Calculated properties

Formula	Symmetry	System	Functional	Remark	Result
W3NbS8	P-6m2	-	PBE+D3(BJ)	-	unit-cell parameter a 3.188 angstrom; lattice parameter c 24.08 angstrom
W2Nb(010) slab	Fmmm	11.4 Å film	GGA-PBE	-	mean NN distance 2.740 angstrom; slab thickness between the outermost nuclei 9.177 angstrom; minimum nearest-neighbour distance 2.705 angstrom
Al2GaPAs2(11-20) slab	P3m1	5.9 Å film	GGA-PBEsol	-	calculated VBM–CBM gap 0.28 eV
pyrite-type PdSe2(100) slab	-	12.6 Å film	GGA-PBEsol	-	mean NN distance 2.458 angstrom; slab thickness between the outermost nuclei 10.83 angstrom; minimum nearest-neighbour distance 2.400 angstrom
WNbSe2Te2	P3m1	arsenic substituting for selenium (next to 3 Nb), 12.5% As	rev-vdW-DF2	-	unit-cell parameter a 3.485 angstrom; lattice parameter c 13.43 angstrom; average distance from the impurity site to the 3 nearest atoms 2.557 angstrom; relative change in mean atomic volume -0.052 %
CrRe2(0001) slab	P-3m1	19.7 Å film	r²SCAN	doubtful	work function Φ 5.07 eV
In5P3Bi2(100) slab	I-4m2	8.8 Å film	GGA-PBEsol	-	E_vac − E_CBM 4.17 eV
Na2SiO3	Cmc21	-	PBE0@PBE	-	calculated VBM–CBM gap 6.45 eV
BiSn2Sb3Te8	Pm	atomically thin sheet, 2 layers	PBE0@PBE	-	ionization potential 5.03 eV
Zr2HfN3	P-3m1	chlorine substituting for nitrogen (next to 3 Hf and 3 Zr), 1 in 12	GGA-PBEsol	-	density of states N(E) averaged over approximately E_F ± 0.4 eV 0.332 states/eV per atom
Al6NbTa(010) slab	C2/m	5.7 Å film	r²SCAN	-	density of states N(E) averaged over approximately E_F ± 0.2 eV 0.526 states/eV per atom
Hf3ZrAl4N8	P-3m1	-	PET-OMat-S (machine-learned potential)	-	formation energy from the elements -1.21 eV atom⁻¹